DFT (r2SCAN) predicts that Cu on Si's site near the interface of pseudomorphic Si0.75Ge0.25 on Si(001) (2.0 Å deep on the Si side of interface 1, 4 Si bonds at the site) (remark: one site in one model) has an effective correlation energy U (charge +1) of 0.24 eV, an effective correlation energy U (charge 0) of 0.23 eV and an effective correlation energy U (charge -1) of 0.41 eV.
hybrid DFT (HSE06) gives V_O near the SiO2/polar-face 4H-SiC interface (model 3) (d = 3.8 Å into a-SiO2 from interface 1, 4H-SiC(0001) Si face / a-SiO2, 2 Si nearest neighbors) (remark: one site in one model; includes a wider rearrangement of the stack; the carrier is trapped on other atoms nearby; its rebonding leaves an atom further out short of a bond; not converged with the cell's size; this method missed its lab check) an effective correlation energy U (charge +1) of -1.04 eV.
TASK predicts that Ge on Hf's site near the interface of monoclinic HfO2(001) on amorphous SiO2 (0.5 Å into monoclinic HfO2 from interface 2, site bonded to 7 O) (remark: one site in one model; includes a wider rearrangement of the stack; involves a charge at which the stack's own anions bond to each other; the same calculation in HSE06 missed its lab check) has an effective correlation energy U (charge +1) of -0.79 eV.
HISS predicts that a near-interface Si vacancy in SiO2/Si0.75Ge0.25(001) with the Si0.75Ge0.25 strained to match Si (Si0.75Ge0.25 side of interface 1, d = 0.9 Å, NN = 2 O + 2 Si) (remark: one site in one model; the defect moves or rebonds away from this site; includes a wider rearrangement of the stack; its rebonding leaves an atom further out short of a bond; not converged with the cell's size; the same calculation in HSE06 missed its lab check) has an effective correlation energy U (charge -1) of 0.46 eV.
DFT (r2SCAN) gives interstitial C near the interface of Al2O3 on 4H-SiC(0001) (2.8 Å into the amorphous Al2O3 from interface 1, the Si face, (0001), of 4H-SiC against Al2O3, bonded to 1 Al + 2 O at charge +2, bonded to 2 Al + 1 H + 1 O at charge -2) (remark: one site in one model; its rebonding leaves an atom further out short of a bond; the defect moves or rebonds away from this site; its depth differs with its charge; the same calculation in HSE06 missed its lab check) an effective correlation energy U (charge +1) of -0.05 eV.
DFT (r2SCAN) gives near-interfacial oxygen vacancy in the HfO2/GaN(0001) system (a-HfO2/GaN(000-1) N-face, interface 2, 1.5 Å into the a-HfO2, site bonded to 3 Hf) (remark: one site in one model; a nearby site is lower; a lower state of another sort isn't counted; the defect moves or rebonds away from this site; a lower structure may be missing; the same calculation in HSE06 missed its lab check) an effective correlation energy U (charge +1) of 1.85 eV.
hybrid DFT (HSE06) predicts that vacant O site near the boundary between non-crystalline La2O3 and non-crystalline HfO2 (3-coordinated site (all Hf) in amorphous HfO2, 5.2 Å away from interface 2) (remark: one site in one model; not converged with the cell's size; this method missed its lab check) has an effective correlation energy U (charge -1) of 0.23 eV.
TASK gives V_Mo in the near-interface region of amorphous SiO2 on a MoS2 monolayer (3.1 Å into monolayer MoS2 from interface 1, site bonded to 6 S) (remark: one site in one model; includes a wider rearrangement of the stack; the carrier is trapped on other atoms nearby; not converged with the cell's size; a broken-symmetry spin state; the same calculation in HSE06 missed its lab check) an effective correlation energy U (charge -2) of 0.97 eV.